| compound | symmetry | system | method | remark | result |
|---|---|---|---|---|---|
| Ga₂InSbN₄ | R3m | - | GGA-PBEsol | doubtful: two programs disagree under PBEsol | ΔH_f 0.05 eV/atom |
| KLiPdF6 | P312 | - | GGA-PBEsol | - | incompressibility 28 GPa |
| NiCoLaAs₂ | I4̄m2 | -3% uniaxial strain along [001], other dimensions held | rMS-RPBEl | doubtful: it relaxed to a cell whose proportions differ from the given one's by over 8% | magnetization M 0.33 Bohr magnetons per atom |
| Fe₃V | Pm3̄m | - | SCAN | doubtful | ΔH_f -0.03 eV/atom |
| ordered BeCdSe₁.₅Te₀.₅ | Pm | - | optB88-vdW | - | calculated minimum direct energy gap 0.540 eV |
| HfBi₂CdO₆ | R3 | - | TPSSh | - | volume per atom 14.7 Å³ per atom |
| Hg₂AuBSe₂S₂ | Pmn2₁ | - | PBEsol+D3(BJ) | doubtful: it includes the strain energy of another functional's geometry | ΔH_f -0.14 eV/atom |
| Ni₂ZrLaGe₂ | P3̄m1 | - | GGA-PBEsol | - | lowest optical-branch frequency at the BZ center (negative for an imaginary mode) 53.83 cm^-1; phonon contribution to the basal-plane electrical resistivity at room temperature 51.60 μΩ-cm; c-axis resistivity due to electron-phonon scattering at room temperature 57.36 μΩ-cm; electron-phonon coupling strength λ 0.543; conduction-electron mean free path at room temperature 3.942 nm |